Calculated properties

At the HSE level, an interstitial O defect in the near-interface region of model 2 of the SiO2/Si(001) stack (1.5 Å into the Si from interface 1, bonded to 2 Si at charge 0) (remark: one site in one model; shallow levels aren't counted) shows a q for all EF within the Si band gap of 0.00 e.
At the r²SCAN level, DB_Si (Si2O back-bond configuration) with added Cl near the HfSiO4/Si(001) interface (0.6 Å into the silicon from its lower (001) interface with HfSiO4 (interface 2)) (remark: one site in one model; shallow levels aren't counted; a lower structure may be missing) shows a q for all EF within the Si band gap of 0.00 e.